With HSE06, we obtain for the Pd_Ge defect in tetragonal germanium(IV) oxide (charge -1, spin 1/2, about C2h symmetry, nucleus: O with 2 Ge at 1.80 Å and 1 Pd at 2.08 Å, 2.08 Å from the atom with the most spin, mean of 2 alike) a principal component of A(¹⁷O) with the smallest absolute value of -124 MHz, a ¹⁷O principal hyperfine coupling constant (middle by magnitude) of -124 MHz, a largest-magnitude principal value of the ¹⁷O hyperfine tensor of -173 MHz and a core-polarisation term of the isotropic ¹⁷O HFCC of 11.6 MHz. With HSE06, we obtain for the Ca_Ga–Fe_Ga complex in monoclinic gallium sesquioxide (charge +1, spin 3/2, on the Ga site with 6 O at a mean 2.00 Å and the Ga site with 6 O at a mean 2.00 Å, about C1 symmetry, nucleus: O with 1 Fe at 1.91 Å, 2 Ga at 1.91 to 2.08 Å and 1 Ca at 2.35 Å, 1.91 Å from the atom with the most spin) (remark: the ground state is unsure) a principal component of A(¹⁷O) with the smallest absolute value of 4.52 MHz, a ¹⁷O principal hyperfine coupling constant (middle by magnitude) of -5.74 MHz, a largest-magnitude principal value of the ¹⁷O hyperfine tensor of -11.6 MHz and a core-polarisation term of the isotropic ¹⁷O HFCC of 0.20 MHz. Calculations on the C_O–Ca_Hf complex in monoclinic hafnium(IV) oxide (charge -1, spin 1/2, on the O site with 3 Hf at a mean 2.08 Å, about C1 symmetry, nucleus: O with 1 C at 1.47 Å and 3 Hf at 2.19 to 2.23 Å, 1.47 Å from the atom with the most spin) with HSE06 yield a principal component of A(¹⁷O) with the smallest absolute value of 0.20 MHz, a ¹⁷O principal hyperfine coupling constant (middle by magnitude) of 2.09 MHz, a largest-magnitude principal value of the ¹⁷O hyperfine tensor of -32.6 MHz and a core-polarisation term of the isotropic ¹⁷O HFCC of 7.84 MHz. Calculations on the Al_Hf–W_Hf complex in HfZrO4 (hafnium zirconate) (space group Pc) (polar orthorhombic phase, Hf and Zr in alternate (001) planes, charge -2, spin 3/2, about C1 symmetry, nucleus: O with 2 Zr at 2.01 to 2.14 Å and 1 W at 2.07 Å, 2.07 Å from the atom with the most spin) with HSE06 yield a principal component of A(¹⁷O) with the smallest absolute value of 1.23 MHz, a ¹⁷O principal hyperfine coupling constant (middle by magnitude) of -4.24 MHz, a largest-magnitude principal value of the ¹⁷O hyperfine tensor of -4.97 MHz and a core-polarisation term of the isotropic ¹⁷O HFCC of 1.26 MHz. With HSE06, we obtain for the Nb_Zr–O_i complex in monoclinic zirconium(IV) oxide (space group P2_1/c) (charge -2, spin 1/2, about C1 symmetry, nucleus: O with 1 Nb at 2.04 Å, 3 Zr at 2.14 to 2.85 Å and 1 O at 2.32 Å, 2.04 Å from the atom with the most spin) a principal component of A(¹⁷O) with the smallest absolute value of 4.13 MHz, a ¹⁷O principal hyperfine coupling constant (middle by magnitude) of 5.94 MHz, a largest-magnitude principal value of the ¹⁷O hyperfine tensor of -7.36 MHz and a core-polarisation term of the isotropic ¹⁷O HFCC of 1.23 MHz.